Simulation summary

rev-vdW-DF2 predicts that MoReS₃Se [P3m1, trigonal] has a mass density of 6.833 g/cm3, a mean nearest-neighbour distance of 2.428 Å, a cell length a of 3.237 Å, a unit cell dimension c of 12.25 Å and an average distance from the Re site to its 6 nearest neighbors of 2.399 Å.
DFT (LDA) predicts that GdBa [Pm-3m, cubic] (+1% biaxial strain in the (001) plane) has a mass density of 6.328 g/cm3, a mean nearest-neighbour distance of 3.690 Å, a smallest first-neighbour distance of gadolinium of 3.690 Å, a maximum distance from Gd to its first-shell neighbors of 3.690 Å and a (001) out-of-plane strain of -1.904 %.
DFT (r2SCAN) gives C15 CaPt2 [Fd-3m] a mass density of 12.72 g/cm3, a mean nearest-neighbour distance of 2.864 Å, a cell length a of 7.660 Å and an average distance from the Pt site to its 6 nearest neighbors of 2.708 Å. In the lab, CaPt2 (Fd-3m) shows a = 7.629 Å (C15 Cu2Mg type).
DFT-PBEsol predicts that Tl₂La [P6₃/mmc, hexagonal] has a mass density of 10.63 g/cm3, a mean nearest-neighbour distance of 3.148 Å, a cell length a of 5.179 Å, a unit cell dimension c of 7.364 Å and an average distance from the La site to its 14 nearest neighbors of 3.539 Å.
DFT (LDA) predicts that InAl4PN6 [P3m1] has a mass density of 4.199 g/cm3, a mean nearest-neighbour distance of 1.876 Å, a cell length a of 3.207 Å, a unit cell dimension c of 15.00 Å and an avg. 1NN shell distance (P site) of 1.712 Å.
DFT-PBEsol gives NiCu₂Ag₃Sb₂ [Amm2, orthorhombic] a mass density of 9.569 g/cm3, a mean nearest-neighbour distance of 2.695 Å, a cell length a of 4.407 Å, a lattice parameter b of 5.679 Å, a unit cell dimension c of 10.44 Å and an average distance from the Sb site to its 12 nearest neighbors of 2.890 Å.
DFT-PBE predicts that InAl₃As₄ [P-43m, cubic] (-0.5% uniaxial strain along [110]) has a mass density of 4.143 g/cm3, a mean nearest-neighbour distance of 2.508 Å, a smallest first-neighbour distance of aluminum of 2.490 Å, a maximum distance from Al to its first-shell neighbors of 2.494 Å and a mean transverse strain ε_trans of 0.126 %.
DFT-PBEsol predicts that Nb₂SnHfBa₄O₁₂ [P4/mmm, tetragonal] has a mass density of 7.295 g/cm3, a mean nearest-neighbour distance of 2.219 Å, a cell length a of 5.803 Å, a unit cell dimension c of 8.275 Å and an average distance from the Nb site to its 6 nearest neighbors of 2.051 Å.
DFT-PBEsol predicts that In₄YN₅ [R-3m, rhombohedral] has a mass density of 7.952 g/cm3, a mean nearest-neighbour distance of 2.344 Å, a cell length a of 3.338 Å, a unit cell dimension c of 40.14 Å and an average distance from the In site to its 6 nearest neighbors of 2.343 Å.
DFT-PBEsol predicts that Zn2HfSiO6 [R3] has a mass density of 7.201 g/cm3, a mean nearest-neighbour distance of 1.867 Å, a cell length a of 5.063 Å, a unit cell dimension c of 13.51 Å and an average distance from the Si site to its 6 nearest neighbors of 1.813 Å.
DFT-PBEsol predicts that NaBaCeNbO6 [F-43m] has a mass density of 5.478 g/cm3, a mean nearest-neighbour distance of 2.204 Å, a cell length a of 8.403 Å and an average distance from the Nb site to its 6 nearest neighbors of 1.981 Å.
DFT-PBE predicts that GeAl₂SnO₆ [R3, rhombohedral] has a mass density of 5.302 g/cm3, a mean nearest-neighbour distance of 1.958 Å, a cell length a of 5.213 Å, a unit cell dimension c of 13.62 Å and an average distance from the Ge site to its 6 nearest neighbors of 2.325 Å.
DFT-PBEsol predicts that Cs2SnGeCl6 [P4/m] has a mass density of 3.591 g/cm3, a mean nearest-neighbour distance of 2.851 Å, a cell length a of 7.570 Å, a unit cell dimension c of 5.405 Å and an average distance from the Cl site to its 2 nearest neighbors of 2.688 Å.
DFT-PBE gives cubic Na₃SbSe₄ (+1.2% biaxial strain in the (001) plane) a mass density of 3.848 g/cm3, a mean nearest-neighbour distance of 2.744 Å, a smallest first-neighbour distance of antimony of 2.521 Å, a maximum distance from Sb to its first-shell neighbors of 2.521 Å and a (001) out-of-plane strain of -0.963 %.
DFT-PBEsol gives AlScO₃ [R3, rhombohedral] (R3 order with 62% unlike pairs) a mass density of 3.984 g/cm3, a mean nearest-neighbour distance of 1.933 Å, a cell length a of 5.053 Å and a unit cell dimension c of 27.13 Å. In the lab, AlScO3 (perovskite, Pnma) shows a density of 4.28 g/cm³.
DFT-PBE predicts that AlCo₂Sb [Pmn2₁, orthorhombic] has a mass density of 7.782 g/cm3, a mean nearest-neighbour distance of 2.488 Å, a cell length a of 3.991 Å, a lattice parameter b of 5.482 Å, a unit cell dimension c of 5.201 Å and an avg. 1NN shell distance (Co site) of 2.625 Å.
DFT-PBE predicts that cubic CsO₄Cl (+0.5% uniaxial strain along [110]) has a mass density of 2.916 g/cm3, a mean nearest-neighbour distance of 1.790 Å, a smallest first-neighbour distance of chlorine of 1.466 Å and a maximum distance from Cl to its first-shell neighbors of 1.467 Å. As measured, unstrained CsO4Cl (phase not stated) has a density of 3.327 g/cm³ (277 K, orthorhombic).
DFT (r2SCAN) gives ZrSn₂SiGe₄ [Cm, monoclinic] (Cm order with 0% unlike pairs) a mass density of 5.336 g/cm3, a mean nearest-neighbour distance of 2.520 Å, a cell length a of 13.24 Å, a lattice parameter b of 8.405 Å, a unit cell dimension c of 9.687 Å and a β (conventional cell) of 131.7 deg.
DFT (r2SCAN) predicts that Pb₂Ge₃Si₇ [Cm, monoclinic] has a mass density of 4.930 g/cm3, a mean nearest-neighbour distance of 2.429 Å, a cell length a of 21.65 Å, a lattice parameter b of 3.890 Å, a unit cell dimension c of 6.629 Å and a β (conventional cell) of 90.20 deg.
DFT-PBEsol predicts that Cu₇Co₂Fe₃ [P-4m2, tetragonal] has a mass density of 8.990 g/cm3, a mean nearest-neighbour distance of 2.473 Å, a cell length a of 3.584 Å, a unit cell dimension c of 10.50 Å and an average distance from the Cu site to its 12 nearest neighbors of 2.518 Å.
PBE+D3(BJ) gives NbSSe [P-3m1, trigonal] a mass density of 5.669 g/cm3, a mean nearest-neighbour distance of 2.504 Å, a cell length a of 3.366 Å, a unit cell dimension c of 12.18 Å and an average distance from the Nb site to its 6 nearest neighbors of 2.529 Å.
PBE+D3(BJ) gives Fe₂PBr [P4mm, tetragonal] (spins alternating (100) planes) a mass density of 5.279 g/cm3 and a mean nearest-neighbour distance of 2.249 Å.
DFT-PBEsol gives antifluorite Mg₂Ge a mass density of 3.126 g/cm3, a mean nearest-neighbour distance of 2.755 Å, a cell length a of 6.363 Å and an average distance from the Ge site to its 8 nearest neighbors of 2.755 Å. When it is measured, the density is 3.086 g/cm³ and a = 6.379 Å (CaF2 type, powder X-ray diffraction).
DFT-PBE gives Al₂Pb [Immm, orthorhombic] a mass density of 6.301 g/cm3, a mean nearest-neighbour distance of 2.925 Å, a cell length a of 3.184 Å, a lattice parameter b of 3.966 Å, a unit cell dimension c of 10.90 Å and an average distance from the Pb site to its 12 nearest neighbors of 3.299 Å.
DFT-PBEsol gives cubic WO₃ (+3% biaxial strain in the (001) plane) a mass density of 6.597 g/cm3, a mean nearest-neighbour distance of 1.929 Å, a smallest first-neighbour distance of oxygen of 1.897 Å, a maximum distance from O to its first-shell neighbors of 1.961 Å and a (001) out-of-plane strain of -0.393 %. As measured, unstrained WO3 (P21/c) has a density of 7.16 g/cm³ (crystalline, approximate).
DFT-PBEsol predicts that NiCrSTe [P3m1, trigonal] has a mass density of 7.005 g/cm3, a mean nearest-neighbour distance of 2.454 Å, a cell length a of 3.571 Å, a unit cell dimension c of 5.804 Å and an average distance from the Ni site to its 7 nearest neighbors of 2.510 Å.
rev-vdW-DF2 gives GeYSb₃Te₇ [P3m1, trigonal] a mass density of 6.148 g/cm3, a mean nearest-neighbour distance of 3.015 Å, a cell length a of 4.301 Å, a unit cell dimension c of 23.95 Å and an average distance from the Y site to its 6 nearest neighbors of 3.074 Å.
DFT-PBEsol gives CrNbSi [P3m1, trigonal] a mass density of 6.539 g/cm3, a mean nearest-neighbour distance of 2.468 Å, a cell length a of 3.010 Å, a unit cell dimension c of 5.600 Å and an average distance from the Si site to its 6 nearest neighbors of 2.558 Å. As measured, CrNbSi (Fe2P type, P-62m) has a density of 6.6 g/cm³ (direct density measurement).
DFT-PBEsol gives ZnMgO₂ [P3m1, trigonal] a mass density of 4.260 g/cm3, a mean nearest-neighbour distance of 1.973 Å, a cell length a of 3.267 Å, a unit cell dimension c of 5.131 Å and an average distance from the Mg site to its 4 nearest neighbors of 1.971 Å.
DFT-PBEsol predicts that Ga2AlN2As [P3m1] has a mass density of 5.218 g/cm3, a mean nearest-neighbour distance of 2.022 Å, a cell length a of 3.390 Å, a unit cell dimension c of 17.23 Å and an average distance from the As site to its 4 nearest neighbors of 2.353 Å.
DFT-PBE gives Ge₃SiO₈ [Cc, monoclinic] a mass density of 5.561 g/cm3, a mean nearest-neighbour distance of 1.845 Å, a cell length a of 5.711 Å, a lattice parameter b of 17.72 Å, a unit cell dimension c of 5.257 Å and a β (conventional cell) of 122.9 deg.
DFT-PBEsol predicts that SnPbOBr₂ [Immm, orthorhombic] has a mass density of 6.623 g/cm3, a mean nearest-neighbour distance of 2.569 Å, a cell length a of 5.690 Å, a lattice parameter b of 9.404 Å, a unit cell dimension c of 9.405 Å and an average distance from the Br site to its 4 nearest neighbors of 3.185 Å.